First-principles data

According to rev-vdW-DF2, atomic H adsorbed on Mo(110) precovered with 1.1 PhEt per nm² (1.75 nm² cell, PhEt: ethylbenzene) has a Bader net charge Q_ads of -0.47 e, a Δφ on adsorption of -0.03 eV and a highest harmonic vibrational frequency of the adsorbate of 1134 cm^-1. At the rev-vdW-DF2 level, CCHCH(O)CHCC/Ru(10-11) shows a Bader net charge Q_ads of -1.75 e, a ΔΦ upon adsorption (1 adsorbate per 0.93 nm²) of -0.60 eV and a highest harmonic vibrational frequency of the adsorbate of 3026 cm^-1. At the r2SCAN+rVV10 level, NH3 on pristine cubic (bixbyite) Y2O3(111) (undissociated, 0.52 molecules/nm²) shows a sum of the net atomic Bader charges over the adsorbate of 0.01 e and a ΔE_vac on adsorption of -0.30 eV. According to r2SCAN+rVV10, the SiHCl3 adsorption complex on clean Cu(111) (undissociated, 1.14 molecules/nm²) (remark: at best metastable, as a reacted form is lower in r2SCAN+rVV10) has a sum of the net atomic Bader charges over the adsorbate of -0.03 e and a ΔΦ of -0.78 eV. At the r2SCAN+rVV10 level, SiH3(NEt2) adsorbed on TiN(111), with a full layer of NH in the places of the next N (undissociated, 1.08 molecules/nm²) (remark: an idealized termination) shows a sum of the net atomic Bader charges over the adsorbate of 0.01 e and a ΔΦ of -0.06 eV. According to r2SCAN+rVV10, NH2 on clean monoclinic ZrO2(-111) (undissociated, 0.75 molecules/nm²) has a sum of the net atomic Bader charges over the adsorbate of -0.04 e, a ΔE_vac on adsorption of -0.39 eV and an absolute Hirshfeld spin moment of the adsorbate of 0.81 Bohr magnetons. According to rev-vdW-DF2, CH2CCH* on Si-terminated NiSi2(111) has a Bader net charge Q_ads of -1.95 e, a ΔΦ upon adsorption (1 adsorbate per 1.15 nm²) of -0.30 eV and a highest harmonic vibrational frequency of the adsorbate of 3012 cm^-1. According to r2SCAN+rVV10, HfBr4 adsorbed on Si(100)-(2×1), with one Cl on each dimer atom (coverage 0.85 per nm², intact) (remark: at best metastable, as a reacted form is lower in r2SCAN+rVV10) has a sum of the net atomic Bader charges over the adsorbate of 0.02 e and a ΔE_vac on adsorption of 0.08 eV. According to r2SCAN+rVV10, H2O on the bare (010) surface of orthorhombic NiSi (Pnma, b the shortest lattice parameter) (undissociated, 0.89 molecules/nm²) (remark: the thin slab distorts; the surface is metastable, as it has a lower form) has a sum of the net atomic Bader charges over the adsorbate of -0.12 e and a ΔΦ of -0.44 eV. According to r2SCAN+rVV10, the HCl adsorption complex on clean Au(111) (undissociated, 0.86 molecules/nm²) (remark: the real surface's reconstruction is left out) has a sum of the net atomic Bader charges over the adsorbate of -0.02 e and a ΔΦ of 0.13 eV. According to rev-vdW-DF2, W(110) with adsorbed cyclo-CH(O)CHCHCHCH has a Bader net charge Q_ads of -1.66 e, a ΔΦ upon adsorption (1 adsorbate per 1.14 nm²) of -0.68 eV and a highest harmonic vibrational frequency of the adsorbate of 3060 cm^-1. According to r2SCAN+rVV10, H2O on a GaAs(110) slab terminated by one OH per top Ga atom and one H per top As atom (undissociated, 0.74 molecules/nm²) (remark: the surface is metastable, as it has a lower form; at best metastable, as a reacted form is lower in r2SCAN+rVV10) has a sum of the net atomic Bader charges over the adsorbate of -0.01 e and a ΔE_vac on adsorption of -0.17 eV. At the r2SCAN+rVV10 level, EtNH2 adsorbed on amorphous SiO2 with 4.1 OH per nm² (undissociated, 0.69 molecules/nm²) (remark: one small patch, and a learned potential made the glass; the surface is metastable, as it has a lower form) shows a sum of the net atomic Bader charges over the adsorbate of 0.13 e and a ΔE_vac on adsorption of -0.01 eV. At the rev-vdW-DF2 level, CH3NC(CH3)NCH adsorbed on Al/Ni-terminated NiAl(110) shows a Bader net charge Q_ads of -1.38 e, a ΔΦ upon adsorption (1 adsorbate per 0.94 nm²) of -1.49 eV and a highest harmonic vibrational frequency of the adsorbate of 3058 cm^-1. At the rev-vdW-DF2 level, star-C4 adsorbed on Si-terminated Mo3Si(110) (star-C4: three bare carbon atoms around a fourth) (remark: the surface itself rearranges) shows a Bader net charge Q_ads of -3.36 e, a ΔΦ upon adsorption (1 adsorbate per 1.35 nm²) of 0.26 eV and a highest harmonic vibrational frequency of the adsorbate of 1197 cm^-1. According to rev-vdW-DF2, Cu(hfac)2 adsorbed on Al-terminated θ-CuAl2(001) precovered with 2.7 C2H5 per nm² (1.83 nm² cell, hfac: hexafluoroacetylacetonate) (remark: the surface itself rearranges; it may split as it lands) has a Bader net charge Q_ads of -4.87 e, a Δφ on adsorption of 0.40 eV and a highest harmonic vibrational frequency of the adsorbate of 3115 cm^-1.